ordered In0.25Ga0.75P0.875As0.125 (space group Cm) | r²SCAN | length of lattice vector a 13.71 Å | lattice constant b 7.902 Å | lattice constant c 7.911 Å
Cu2NiCo4Ru (space group Immm) | r²SCAN | magnetic moment per atom 1.20 μB per atom
AuRb4Br2Cl (space group P2/m) | HSE | calculated E_g 3.99 eV
PtFr2Te2 (space group Immm), V_Pt^{0}, 35-atom simulation cell | HSE | calculated energy gap between occupied and unoccupied states 0.763 eV | net magnetic moment of the simulation cell (spin only) 2 μB | maximum site-projected spin moment 0.247 μB
Ga2PtZr2 (space group P4/mbm) | DFT-LDA (remark: doubtful: it includes the strain energy of another functional's geometry) | ΔE_f -0.88 eV/atom
SnZrBr6 (space group C2/m), sheet, 2 layers | GLLB-SC (remark: doubtful) | hole conductivity effective mass (directional harmonic mean) 0.335 m_0
Ru4MoTi5 (space group P4/mmm) | HSE | density of states N(E) averaged over approximately E_F ± 0.2 eV 0.365 states/eV per atom
Ti2TaSiC4 (space group P3m1) | r2SCAN+D3(BJ) | density of states N(E) averaged over approximately E_F ± 0.2 eV 0.268 states/eV per atom
NiCoV (space group Imm2) | r²SCAN (remark: doubtful: the cell and its end members may not have kept one structure) | ΔH_mix relative to VNi2 (Immm) and VCo2 (Immm) 67.06 meV per atom
PdWNb6 (space group I4/mmm), (100) face, film thickness 6.9 Å | HSE (remark: doubtful: it includes the strain energy of another functional's geometry) | surface energy per unit area 2.56 J/m^2
Lu4Ca3O9 (space group R3), V_Lu^{0} (site 1 of 4), supercell size: 32 atoms, reference: pure elements | HSE (remark: doubtful: it includes the strain energy of another functional's geometry) | E_form 13.61 eV
PtAu4Ag (space group Cmc21), neutral Ag-on-Au antisite (next to 3 Ag, 7 Au and 2 Pt), 36-atom cell | HSE | density of states N(E) averaged over approximately E_F ± 0.4 eV 0.277 states/eV per atom
RhSrPF (space group P4/nmm), Ga_Rh, 1/8 substitution | vdW-DF3-opt1 | density of states N(E) averaged over approximately E_F ± 0.4 eV 0.361 states/eV per atom
Hg6SeSTe4 (space group Cm) | HSE | calculated E_g 0.00 eV
In6AsSb5 (space group P4mm) | r2SCAN+rVV10 (remark: doubtful) | density of states N(E) averaged over approximately E_F ± 0.4 eV 0.277 states/eV per atom
Zr6CN2 (space group P-31m), (10-10) face, film thickness 9.8 Å | HSE | work function Φ 3.06 eV
Fe4TiSi3 (space group P4/mmm), Sn substituting for Si (site 1 of 3), 1 in 12 | PET-OMat-S (machine-learned potential) | substitution energy 2.82 eV
Ni2Pd2PtFe5 (space group P4mm), Co_Fe (next to 4 Fe, 4 Ni and 4 Pd), x_Co = 10% | r²SCAN | density of states N(E) averaged over approximately E_F ± 0.4 eV 0.631 states/eV per atom | spin polarization near E_F -54.96 % | net magnetic moment of the simulation cell (spin only) 33.71 μB | maximum site-projected spin moment 3.152 μB
SnTe (space group Pnma), isolated sheet, thickness of 3 layers | rVV10 | energy of cleavage 0.52 J/m^2
CaCs2ClI3 (space group Immm), (100) face, film thickness 10.7 Å | HSE | electron affinity (EA) 1.44 eV
Al4NiCoRu2 (space group I4/mmm), (100) face, film thickness 4.2 Å | r²SCAN | work function Φ 4.82 eV
ZnCa3 (space group Cmcm) | r²SCAN | density of states N(E) averaged over approximately E_F ± 0.4 eV 0.983 states/eV per atom
SnCdSiO5 (space group C2/c), V_Cd^{0}, 48-atom simulation cell | TASK | net magnetic moment of the simulation cell (spin only) 2.001 μB | maximum site-projected spin moment 0.790 μB
Mg8Pd2Sn3 (space group Cmmm), (100) surface, 4.3 Å film | HSE | calculated E_g 0.00 eV